Computed values

monoclinic CaTiCd4Sb4 (space group P2/m, no. 10), -2.4% uniaxial strain along [010] by PET-OMat-S (machine-learned potential) => energy difference ΔE with respect to the unstrained lattice 1.127 meV/atom, uniaxial normal stress (compression negative) -0.531 GPa
bcc elemental iron, +2% biaxial strain in the (001) plane by PET-OMat-S (machine-learned potential) => energy difference ΔE with respect to the unstrained lattice 6.276 meV/atom, half-trace of the in-plane stress tensor (compression negative) 4.308 GPa
tetragonal InSc2AlN4 (space group P-4m2, no. 115), -0.75% biaxial strain in the (001) plane by LDA => energy difference ΔE with respect to the unstrained lattice 0.555 meV/atom, half-trace of the in-plane stress tensor (compression negative) -0.916 GPa
pyrite-type CdS2, +3% uniaxial strain along [111], other dimensions held by optB88-vdW => energy difference ΔE with respect to the unstrained lattice 5.568 meV/atom, uniaxial normal stress (compression negative) 2.680 GPa